Q: What does HSE06 give for a defect pair of a vacant B site and Si at the B position in hexagonal BN (at the measured lattice, charge -1, spin 1/2, about C1 symmetry, nucleus: N with 2 B at 1.39 Å, 2.61 Å from the atom with the most spin)?
A: The isotropic ¹⁴N hfcc is 71.0 MHz, the dipolar hyperfine coupling T of ¹⁴N (A∥ = A_iso + 2T) is 12.9 MHz, the ¹⁴N quadrupole coupling constant e²qQ/h is 1.12 MHz, the electric field gradient asymmetry parameter is 0.68, the spin density integrated over the atom's Voronoi cell is 0.260 electrons and the atomic s spin population ρ_s (PAW sphere) is 0.027 electrons.

Q: What does HSE06 ΔSCF give for an O atom (bonded to 2 Si at 1.62 Å with an angle of 131°; 3.5 Å from the defect's centre; 2.0 Å into the amorphous SiO2 from the interface) at a Si dangling bond (backed by three Si) with added Cl (charge 0; 0.4 Å into the Si from the interface) in a stack of model of the nitrided Si(001)–SiO2 interface (remark: atoms' shifts narrowly missed their lab check; one small model of the interface)?
A: The O 1s core-level shift with respect to the mean binding energy in the interior of a-SiO2 without the defect is -0.31 eV.

Q: What does r2SCAN on r2SCAN+rVV10 geometries give for a surface Hf atom (bonded to 6 O, and to N of the adsorbate; 2.9 Å below the adsorbate-free surface's top heavy atom) beside intact adsorbed Mo(NMe2)4 on amorphous HfO2 with 6.7 OH per nm² (coverage 0.84 per nm²) (remark: one small patch, and a learned potential made the glass; a lower magnetic state wasn't used; at best metastable, as a reacted form is lower)?
A: The ground-state partial charge on Hf from Bader analysis is 2.66 e.

Q: What does HSE06 on r2SCAN+rVV10 geometries give for the 8-formula-unit BaZrO3 perovskite supercell with 6 Sn substituted for Zr (one SQS realization, zero-stress geometry, s.g. P4/mmm) (remark: not checked against measurements)?
A: The theoretical band gap is 3.8 eV.